Simulation summary

crystal & case & functional & remark & Voronoi spin population of the atom [electrons] & d-projected spin magnetization within the atom's PAW sphere [electrons] \\
\hline
ferroelectric orthorhombic hafnia & pair made of a F atom occupying an O lattice site and a Ti atom occupying a Hf lattice site ($\mathrm{F_{O}}$–$\mathrm{Ti_{Hf}}$), charge 0, spin 1/2, on the O site with 3 Hf at a mean 2.10 Å, about C1 symmetry, nucleus: Hf with 7 O at 2.04 to 2.23 Å, 3.33 Å from the atom with the most spin & HSE & the electron may be partly the host's own & 0.002 & 0.001 \\